First-principles data

| formula | symmetry | system | functional | remark | result |
|---|---|---|---|---|---|
| amorphous Ga-Zn oxide (Ga:Zn = 5:1) | - | Zn atom (bonded to 4 O; 3.93 Å from the defect) at an O vacancy with one H 2.4 Å away (charge -1; as H on metal; the missing O was bonded to 2 Ga and 1 Zn; the metals nearest to the vacant site are Ga at 1.5 Å, Zn at 1.7 Å, Ga at 2.1 Å, Ga at 2.6 Å and Ga at 2.9 Å) | r²SCAN | such values missed their lab check; a learned potential made the glass; metals trap two of the electrons | C_Q(⁶⁷Zn) -24.7 MHz; η (EFG) 0.84 |
| clean Ge(001)-2×1 | - | reaction GeH3SiH3(g) → GeH2SiH3* + H* (dissociative adsorption) at neighbouring atoms of two dimers in one row (bare Ge and bare Ge), 2.56 nm² cell | HSE06-D3(BJ)//r2SCAN+rVV10 | r2SCAN+rVV10 missed its lab check on barriers | E_a (relative to the adsorbed state) 0.67 eV; E_TS relative to separated reactants -0.11 eV; reverse barrier height E_b,rev 1.64 eV; overall kinetic barrier (largest cumulative energy climb between any state and a later one) 0.67 eV |
| gas-phase reaction WClF5 + HCl → WCl2F4 + HF | - | - | transition-state theory with Eckart tunneling on ωB97M-V//ωB97X-D3(BJ) | this method missed its lab check on rates | log₁₀[k_∞(100 °C)/(cm³ molec⁻¹ s⁻¹)] -28.1; log₁₀[k_∞(200 °C)/(cm³ molec⁻¹ s⁻¹)] -25.0; log₁₀[k_∞(300 °C)/(cm³ molec⁻¹ s⁻¹)] -22.9; log₁₀[k_∞(400 °C)/(cm³ molec⁻¹ s⁻¹)] -21.4 |
| the gas-phase abstraction Rh(EtCp)(chd) + Br → Rh(cyclo[CH2CHCHCHCHCH])(EtCp) + HBr | - | chd: 1,3-cyclohexadiene | r2SCAN-D4//ωB97X-D3(BJ) | the same calculation in ωB97M-V missed its lab check on activation energies; the saddle lies below the separated products | activation enthalpy ΔH‡ at 298 K for the doublet pathway from isolated reactants -61.3 kJ mol⁻¹ |
| 4H-SiC | - | Si-site P complexed with Si-site Ti (PSi–TiSi), 4H polytype, charge +1, on the Si site with 4 C at 1.88 to 1.89 Å, atom: P with 4 C at 1.78 to 1.83 Å, part of the defect | r²SCAN | - | ground-state q_Bader(P) 2.39 e |
| the reactant complex of the gas-phase protolysis Pt(CH3)2(cod) + (CH3)2NNH2 → Pt(CH3N(CH3)NH)(CH3)(cod) + CH4 | - | singlet; cod: 1,5-cyclooctadiene | ωB97X-D3(BJ) | - | H–C separation for the bond created by the reaction 2.95 Å; MBO(H–C) for the bond formed during the reaction 0.00 |
| 2H-MoS2 | P63/mmc | C on S's site next to Ti on Mo's site, 2H polytype, at the measured lattice, charge 0, atom: C with 2 Mo at 1.99 to 2.00 Å, 1 S at 2.01 Å and 1 Ti at 2.05 Å, part of the defect | r²SCAN | - | ground-state q_Bader(C) -0.89 e |
| Pt interstitial in a-Ta50C25N25 | - | initial guess: largest voids, structure relaxed, mean across sites | r²SCAN | a learned potential made the glass | Pt Bader charge in the transition state for the lowest-barrier migration hop -0.72 e; atoms-in-molecules (AIM) volume of Pt at the saddle of the easiest diffusion jump 20.1 Å³; magnetic moment of Pt at the easiest hop's saddle 0 Bohr magnetons; NN distance of Pt (saddle point, lowest-barrier hop) 2.12 Å |
| IrO2(110) at zero adsorbate coverage | - | etch step *OH + *OH → *O + H2O(g) (H2O forming from OH and a neighbouring OH; once the site has reacted with 2 HCl), 1.20 nm² supercell | r2SCAN+rVV10 | not checked against measurements; other bonds change too; the initial surface may have a lower form | reaction energy to separated products at the most favourable site found 2.65 eV |
| Ruddlesden-Popper Sr4Ti3O10 with 2 Ti replaced by Zr per 2 formula units | - | lowest-energy ordering found, zero-stress cell, space group P21/c, in-plane axes of the ideal RP cell labeled a ≤ b, single domain at 0 K under fixed strain | DFT-LDA | the same calculation in r2SCAN+rVV10 missed its lab check; the Ruddlesden-Popper cell can't hold tilts that may lower it; functionals disagree over twofold along one direction | smallest principal value of the zero-frequency dielectric tensor 26.6; middle eigenvalue of the static dielectric tensor 127; max. principal static k-value 129 |
| PdSi (palladium silicide) | Pnma, orthorhombic | freestanding [010]-oriented nanowire, 0.99 nm in diameter,, wire stoichiometry Pd9Si9, 18 atoms in the 1D unit cell, temperature 300 K, axial current flow | PBEsol on rescaled r2SCAN geometries | not checked against measurements | ballistic Landauer conductance 4.54 G₀; conductance per unit cross-section in the ballistic limit 0.461 ×10¹⁵ S/m²; ballistic conductance per area normalized to the bulk value 0.924; fraction of bulk conductivity at the same constant scattering time 0.610 |
| amorphous Ga-Zn-O with Ga:Zn = 1:1 | - | Zn atom (bonded to 4 O; 2.69 Å from the defect) at interstitial H (charge -1; as a hydroxyl; nearest metals Zn at 2.4 Å, Zn at 2.5 Å, Ga at 2.6 Å, Ga at 2.7 Å and Zn at 2.7 Å) | r²SCAN | not checked against measurements; a learned potential made the glass; metals trap two of the electrons; includes a lasting rearrangement of the glass; without the cell's charged background, about 0.2 eV higher per unit of positive charge; with the core hole its sign may differ | Zn 1s binding energy shift in the initial-state approximation, relative to the Zn mean in the pristine film 0.01 eV; change in the atom's initial-state Zn 1s binding energy on introducing the defect 0.01 eV |
| MoP (molybdenum phosphide) | P-6m2, hexagonal | Zn in solid solution, chemical potentials bounded by the elemental phases or spontaneous vacancy formation, competing compounds not considered | RPBE on r2SCAN geometries | not checked against measurements | Q_int (equilibrium, Mo-rich, from the most stable site) 5.22 eV; Q_int (equilibrium, P-rich, from the most stable site) 4.57 eV |
| Ca and Hf co-doped wurtzite AlN (16.7% and 16.7% of cation sites, respectively) | - | (0001) epitaxial film, biaxial strain of -1%, alloy modelled by one Al32Ca8Hf8N48 SQS, spatially uniform P reversal passing through hexagonal BN-like layers | r2SCAN+rVV10 | - | average anion displacement during polarization switching, measured against the cations 1.180 Å; effective charge of an anion over its travel -2.99 e |
| missing oxygen atom in amorphous In-Ga oxide with an In-to-Ga atomic ratio of 2:1 | - | mean for 3 oxygen sites, each surrounded by 3 In | HSE | a learned potential made the glass; not checked against measurements | lowest vacancy hopping barrier for a single hop in the +2 charge state 0.93 eV |
| bare m-ZrO2(-111) surface | - | ordered monolayer of the amine C6H7N (R-NH2 → RNH2*, R = phenyl), grafting density 4.51 molecules/nm², 2 per simulation cell | r2SCAN+rVV10 on rev-vdW-DF2 geometries | this kind of calculation missed its lab check; such changes were mostly too negative | change in work function after coating, taken as the vacuum-level step with band bending neglected -1.60 eV |
| amorphous InGaZnO_x (In/Ga/Zn molar ratio 3/1/1) | - | O atom (bonded to 1 In, 2 Ga and 1 Zn; 2.77 Å from the defect) at interstitial H (charge -1; as H on metal; nearest metals Zn at 1.6 Å, In at 2.0 Å, In at 2.7 Å, Ga at 3.1 Å and In at 3.4 Å) | r²SCAN | such values missed their lab check; a learned potential made the glass; usually not the lowest form at this charge | ¹⁷O quadrupolar coupling constant C_Q 2.94 MHz; η (EFG) 0.89 |
| NbN (niobium nitride) | P-6m2, hexagonal | vacancy-mediated Ca diffusion, substituting for Nb, as a complex with a vacant Nb site | optB86b-vdW on r2SCAN geometries | not checked against measurements; a structure wasn't relaxed in its final electronic state; activation energies built on it missed their lab check | barrier to migration parallel to the (001) plane 3.07 eV; upper bound on the barrier to 3D long-range migration, E_m 3.47 eV; highest saddle-point energy for solute jumps, relative to the most stable solute–vacancy pair 1.07 eV |
| C-type Y2O3 | - | Y-site Hf complexed with interstitial H (Hf_{Y}–H_{i}), lowest-energy configuration for each charge state | r²SCAN | the pair may not be bound; not checked against measurements | min eig(P_ij), elastic dipole tensor, q = +2, E_F − E_VBM = 0 (positive for expansion) -5.9 eV; intermediate principal component of the defect elastic dipole in charge state +2, Fermi energy at the valence-band maximum, positive for a defect that expands the host -2.2 eV; elastic dipole tensor, max. principal value (q = +2, E_F at VBM, > 0 for expansion) -1.4 eV |
| gas-phase ligand exchange Sb(N(CH3)2)3 + Zn(C2H5)2 → Sb(N(CH3)2)2(C2H5) + Zn(N(CH3)2)(C2H5) | - | - | ωB97X-D3(BJ) | - | R_Sb–N (reacting bond in reactant 1) 2.01 Å; Mayer bond order (MBO) of the reactive Sb–N bond in the first reactant 0.89; first reactant's Hirshfeld charge on antimony 0.45 e; length of the reacting Zn–C bond in the second reactant 1.96 Å; Mayer bond order of the second reactant's reacting zinc–carbon bond 0.97; zinc partial charge in reactant 2 (Hirshfeld scheme) 0.48 e |
| Ba/Ta co-doped tetragonal HfO2 (P42/nmc) with 3.12% Ba and 6.25% Ta on the cation sites | - | unstressed, disorder represented by a single Hf29Ta2BaO64 quasirandom cell | HSE | not checked against measurements; the tetragonal cell is distorted, and is tetragonal only on average | ⟨ε_∞⟩ 4.49 |
| amorphous In-Zn-O with In:Zn = 2:1 | - | In atom (bonded to 6 O; 3.62 Å from the defect) at interstitial H (charge -1; as H on metal; nearest metals In at 1.8 Å, In at 2.0 Å, Zn at 2.9 Å, Zn at 3.1 Å and In at 3.4 Å) | HSE06 on r2SCAN geometries | such values missed their lab check, which had only other elements; a learned potential made the glass; usually not the lowest form at this charge | ¹¹⁵In nuclear quadrupole coupling constant (C_Q) -202 MHz |
| Ir(111)-(2×2) with 0.25 ML of O in fcc sites | - | C atom (in C4H11NSi; bonded to 2 H, N and C; one of 2 alike) of reacted SiH3(NEt2) (split into C4H11NSi (on Ir and O), OH (with O from the slab, with no bond to the surface) and H (on Ir)), coverage = 0.98/nm2 | r2SCAN ΔSCF on r2SCAN+rVV10 geometries | not checked against measurements; other products may be lower | core-level C 1s binding-energy shift (relative to C bonded to 2 H, N and C in gaseous SiH3(NEt2), after adding the adsorbate-free surface's work function) -0.75 eV; initial-state part of the C 1s shift (relative to C bonded to 2 H, N and C in gaseous SiH3(NEt2), after adding the adsorbate-free surface's work function) 1.30 eV; final-state (screening) part of the C 1s shift (relative to C bonded to 2 H, N and C in gaseous SiH3(NEt2), after adding the adsorbate-free surface's work function) -2.05 eV |
| the aqueous cleavage of the Si-N bond of Si(OSiH3)(NH2)2-NHSiH3 (a cluster model of silicon oxynitride) by HF with HCl | - | 3 further explicit waters, etchant at 1 mol/L, its parts already together, associative path | ωB97M-V/C-PCM//B3LYP-D4 | this method missed its lab check; the change with temperature is unreliable; probably overstates the barrier, as another protonated group would leave first; ωB97M-V's Si-N barriers are far below those from measured etch rates | log10(k_Eyring/s⁻¹) per bond at 80 °C with 1 mol/L pre-associated etchant 7.2 |